Task: estimate the r2SCAN+rVV10 result for the band of the bend of SiH bonded to three Si (4 modes per cell) beside the reacting site before the step PH3(g) → PH2* + H* (at two bonded surface atoms (bare Si and bare Si)) on otherwise hydrogen-terminated Si(110) surface (A<sub>cell</sub> = 1.3 nm²).
Answer: harmonic vibrational frequency (intensity-weighted average) 626 1/cm and harmonic wavenumber ν̃ of the deuterated analogue (D instead of H) 468 1/cm

Q: What does PBEsol give for the band of the rock of CH2 bonded to C and Zn (mixed with the rock of CH3 bonded to C; one mode per cell) at the reacting site after the step ZnEt2 → ZnEt* + Et* on Ru(0001), with a quarter layer of O in hcp hollows (2×2) (1.0 nm² cell) (remark: such values missed their lab check in r2SCAN+rVV10; the product may have lower forms)?
A: The harmonic frequency is 592 1/cm.